Simulation summary

- reaction Ni(tmeda)(CH3)Cl* + H* → Ni(tmeda)Cl* + CH4* on Al/Ni-terminated NiAl(110), tmeda: tetramethylethylenediamine: harmonic transition-state theory on RPBE//rev-vdW-DF2 (remark: a bond is so stretched that an adsorbate may be little more than its pieces; a lower minimum lies just before the saddle) log10 of the forward rate constant in s⁻¹ at 200 °C, per site at unit coverages 10.3, log10 of the forward rate constant in s⁻¹ at 300 °C, per site at unit coverages 10.7, log10 of the forward rate constant in s⁻¹ at 400 °C, per site at unit coverages 11.0
- elementary step HCOOH* + Cl* → HCOO* + HCl* on Mo(110): harmonic transition-state theory on optB88-vdW//rev-vdW-DF2 (remark: the same calculation in rev-vdW-DF2 missed its lab check on barriers) log10 of the forward rate constant in s⁻¹ at 200 °C, per site at unit coverages -0.4, log10 of the forward rate constant in s⁻¹ at 300 °C, per site at unit coverages 2.0, log10 of the forward rate constant in s⁻¹ at 400 °C, per site at unit coverages 3.7, log10 of the reverse rate constant in s⁻¹ at 300 °C, per site at unit coverages 11.3
- splitting of CHCHCC* into co-products CHCC* and CH* on the (111) face of copper: harmonic transition-state theory on rev-vdW-DF2 (remark: this method missed its lab check on barriers) log10 of the rate constant of the forward reaction in s⁻¹ at 200 °C -7.2, log10 of the rate constant of the forward reaction in s⁻¹ at 300 °C -3.8, log10 of the rate constant of the forward reaction in s⁻¹ at 400 °C -1.3, log10 of the reverse rate constant in s⁻¹ at 300 °C, per site at unit coverages 9.7
- the reaction RuH2(PF3)4* + H* → RuH(PF3)4* + H2* on Ru/Si-terminated CsCl-type RuSi(110): harmonic transition-state theory on rev-vdW-DF2 (remark: this method missed its lab check on barriers; only an estimate, as no saddle converged) log10 of the forward rate constant in s⁻¹ at 200 °C, per site at unit coverages 9.1, log10 of the forward rate constant in s⁻¹ at 300 °C, per site at unit coverages 9.7, log10 of the forward rate constant in s⁻¹ at 400 °C, per site at unit coverages 10.2, log10 of the reverse rate constant in s⁻¹ at 300 °C, per site at unit coverages 10.0
- loss of one O atom from adsorbed CH2ICHO to the Ru(0001) surface, leaving CH2ICH* and O*: harmonic transition-state theory on r²SCAN+rVV10//rev-vdW-DF2 (remark: the same calculation in rev-vdW-DF2 missed its lab check on barriers; further bonds break past the saddle) log10 of the rate constant of the forward reaction in s⁻¹ at 200 °C -3.4, log10 of the rate constant of the forward reaction in s⁻¹ at 300 °C -0.5, log10 of the rate constant of the forward reaction in s⁻¹ at 400 °C 1.6, log10 of the reverse rate constant in s⁻¹ at 300 °C, per site at unit coverages -10.6, log10 of the fraction of gas-phase collisions with the surface that lead to reaction at 300 °C 0.0
- reaction Ir(MeCp)(chd)* → Ir(cyclo[CH2CHCHCHCHCH])(MeCp)* + H* on Ir(111) precovered with 1.2 (MeCp) per nm², 1.61 nm² cell, chd: 1,3-cyclohexadiene: harmonic transition-state theory on RPBE//rev-vdW-DF2 (remark: may be too fast, as any rise to the separated fragments isn't counted; the reactant is unbound in this method, so this means little) log10 of the rate constant of the forward reaction in s⁻¹ at 200 °C 3.0, log10 of the rate constant of the forward reaction in s⁻¹ at 300 °C 4.6, log10 of the rate constant of the forward reaction in s⁻¹ at 400 °C 5.7
- reaction P2* → 2 P* on Si-terminated C54-TiSi2(111): harmonic transition-state theory on rev-vdW-DF2 (remark: this method missed its lab check on barriers) log10 of the rate constant of the forward reaction in s⁻¹ at 200 °C 8.3, log10 of the rate constant of the forward reaction in s⁻¹ at 300 °C 9.0, log10 of the rate constant of the forward reaction in s⁻¹ at 400 °C 9.5, log10 of the reverse rate constant in s⁻¹ at 300 °C, per site at unit coverages 7.8
- Cp_ad → CHCHCHCHCH_ad reaction on the (111) face of Rh: harmonic transition-state theory on optB88-vdW//rev-vdW-DF2 (remark: the same calculation in rev-vdW-DF2 missed its lab check on barriers) log10 of the rate constant of the forward reaction in s⁻¹ at 200 °C 0.9, log10 of the rate constant of the forward reaction in s⁻¹ at 300 °C 3.0, log10 of the rate constant of the forward reaction in s⁻¹ at 400 °C 4.6, log10 kb(300 °C) in s⁻¹, backward reaction 6.4
- the reaction SiCl2I2* → SiCl2I* + I* on Si-terminated NbSi2(10-12): harmonic transition-state theory on r²SCAN+rVV10//rev-vdW-DF2 (remark: the same calculation in rev-vdW-DF2 missed its lab check on barriers; the saddle is mainly another motion than the bond's breaking) log10 of the rate constant of the forward reaction in s⁻¹ at 200 °C 10.3, log10 of the rate constant of the forward reaction in s⁻¹ at 300 °C 10.7, log10 of the rate constant of the forward reaction in s⁻¹ at 400 °C 10.9, log10 of the reverse rate constant in s⁻¹ at 300 °C, per site at unit coverages -3.9, log10 of the fraction of gas-phase collisions with the surface that lead to reaction at 300 °C -1.0
- surface reaction CHNH2_ads → CNH2_ads + H_ads on NiSi(111), Ni/Si termination: harmonic transition-state theory on rev-vdW-DF2 (remark: this method missed its lab check on barriers) log10 of the rate constant of the forward reaction in s⁻¹ at 200 °C 1.6, log10 of the rate constant of the forward reaction in s⁻¹ at 300 °C 3.8, log10 of the rate constant of the forward reaction in s⁻¹ at 400 °C 5.4, log10 of the reverse rate constant in s⁻¹ at 300 °C, per site at unit coverages 5.6
- surface decomposition of Ta(CH3)2Cl2* to Ta(CH3)2Cl* + Cl* on the Si termination of TaSi2(10-12): harmonic transition-state theory on optB88-vdW//rev-vdW-DF2 (remark: the same calculation in rev-vdW-DF2 missed its lab check on barriers; the surface itself rearranges) log10 of the rate constant of the forward reaction in s⁻¹ at 200 °C 8.1, log10 of the rate constant of the forward reaction in s⁻¹ at 300 °C 8.9, log10 of the rate constant of the forward reaction in s⁻¹ at 400 °C 9.4, log10 of the reverse rate constant in s⁻¹ at 300 °C, per site at unit coverages 3.1
- surface reaction AlH(CH3)_ads → Al(CH3)_ads + H_ads on IrAl(110), Al/Ir termination: harmonic transition-state theory on rev-vdW-DF2 (remark: this method missed its lab check on barriers; a bond is so stretched that an adsorbate may be little more than its pieces) log10 of the rate constant of the forward reaction in s⁻¹ at 200 °C 12.0, log10 of the rate constant of the forward reaction in s⁻¹ at 300 °C 12.2, log10 of the rate constant of the forward reaction in s⁻¹ at 400 °C 12.4